Simulation summary

Mn2NbHf (space group P4/mmm) by DFT (PBEsol) (remark: without LO-TO splitting) → maximum zone-center phonon frequency (no LO-TO splitting) 267 cm^-1